Relaxed structures from a DFT study of the aqueous cleavage of the Si-Si bond of Si(OH)-Si at a corner of a ten-atom cage cut from silicon and capped with H, as on a (111) face (a cluster model of silicon) by F⁻ with NH4⁺; 3 further explicit waters, its parts already together

They can include metastable forms and fragments. Learned potentials proposed many of the starting structures.

The reactants' complex (1 F, 26 H, 1 N, 4 O and 10 Si atoms, singlet), relaxed in B3LYP-D4 in a continuum of water:
42
pbc="F F F"
O -1.245 0.544 1.995
Si -0.531 -0.453 0.866
Si -2.067 -1.239 -0.734
Si -1.008 -2.728 -2.211
Si 0.739 -1.616 -3.315
Si 2.3 -0.835 -1.746
Si 3.169 -2.659 -0.554
Si 1.43 -3.77 0.563
Si -0.131 -4.543 -1.01
Si 0.375 -2.278 2.036
Si 1.225 0.638 -0.266
F -2.769 2.371 1.22
N -0.95 4.173 1.992
O -0.072 4.621 -0.707
O 0.5 2.146 3.442
O -2.188 2.962 -1.25
H -1.884 1.268 1.669
H -3.207 -1.922 -0.06
H -2.623 -0.094 -1.511
H -1.999 -3.22 -3.212
H 1.403 -2.546 -4.271
H 0.193 -0.472 -4.097
H 3.405 -0.121 -2.451
H 4.18 -2.185 0.432
H 3.85 -3.597 -1.49
H 1.982 -4.923 1.334
H -1.23 -5.271 -0.316
H 0.527 -5.496 -1.947
H -0.706 -2.986 2.779
H 1.361 -1.784 3.039
H 2.211 1.157 0.727
H 0.708 1.804 -1.033
H -0.289 3.612 2.567
H -0.498 4.456 1.098
H -1.767 3.553 1.753
H -1.255 5.001 2.512
H -0.788 3.998 -0.995
H 0.753 4.149 -0.895
H -0.088 1.498 2.986
H 1.386 1.962 3.093
H -2.441 2.684 -0.326
H -1.964 2.138 -1.707

The products' complex (1 F, 26 H, 1 N, 4 O and 10 Si atoms, singlet), relaxed in B3LYP-D4 in a continuum of water:
42
pbc="F F F"
O -2.316 -0.947 -0.246
Si -1.807 0.568 -0.255
Si -0.956 1.226 1.866
Si 0.693 2.905 1.85
Si 0.604 4.152 -0.134
Si 1.093 2.765 -1.96
Si 3.22 1.809 -1.691
Si 3.36 0.547 0.284
Si 2.82 1.94 2.095
Si 1.958 -1.332 0.201
Si -0.512 1.057 -2.187
F -3.096 1.595 -0.437
N -1.706 -2.717 1.688
O -0.269 -4.439 -0.05
O -4.892 -1.684 -0.299
O -1.405 -2.819 -1.919
H 0.544 -0.906 0.083
H -2.108 1.722 2.676
H -0.41 0.036 2.581
H 0.466 3.814 3.013
H -0.753 4.745 -0.297
H 1.584 5.273 -0.073
H 1.109 3.582 -3.208
H 4.251 2.885 -1.636
H 3.526 0.948 -2.868
H 4.762 0.06 0.448
H 2.866 1.166 3.367
H 3.847 3.016 2.183
H 2.09 -2.142 1.44
H 2.283 -2.183 -0.972
H -1.456 1.454 -3.273
H 0.184 -0.178 -2.652
H -2.542 -3.127 2.114
H -1.163 -3.456 1.189
H -1.981 -1.973 0.973
H -1.126 -2.3 2.423
H -0.642 -3.918 -0.808
H -0.618 -5.336 -0.161
H -3.941 -1.389 -0.306
H -5.078 -1.935 -1.215
H -1.739 -2.079 -1.333
H -0.744 -2.407 -2.494

An intermediate (1 F, 26 H, 1 N, 4 O and 10 Si atoms, singlet), relaxed in B3LYP-D4 in a continuum of water:
42
pbc="F F F"
O 0.779 -0.898 1.976
Si 0.805 -0.218 0.413
Si -0.887 1.322 -0.173
Si -1.303 1.399 -2.487
Si 0.717 1.43 -3.678
Si 1.894 -0.571 -3.344
Si 0.539 -2.392 -3.932
Si -1.32 -2.384 -2.506
Si -2.556 -0.485 -3.101
Si -0.589 -2.18 -0.274
Si 2.53 -0.787 -1.089
F 1.83 1.161 1.049
N -1.668 -0.622 3.282
O 1.11 2.588 3.159
O -1.563 2.154 3.622
O 1.978 0.189 4.226
H 1.322 -0.464 2.677
H -2.168 0.91 0.478
H -0.633 2.723 0.278
H -2.071 2.641 -2.807
H 1.548 2.585 -3.231
H 0.447 1.621 -5.133
H 3.119 -0.558 -4.2
H 1.326 -3.65 -3.777
H 0.13 -2.303 -5.363
H -2.142 -3.608 -2.762
H -3.863 -0.451 -2.383
H -2.856 -0.465 -4.562
H -1.853 -2.281 0.535
H 0.102 -3.486 0.006
H 3.791 -0.006 -0.908
H 2.907 -2.221 -0.89
H -1.731 -1.133 4.168
H -0.762 -0.844 2.801
H -2.452 -0.897 2.68
H -1.701 0.413 3.462
H 1.382 2.19 2.297
H 1.498 3.476 3.184
H -1.755 2.458 4.522
H -0.611 2.377 3.472
H 1.785 1.133 4.034
H 2.945 0.135 4.277
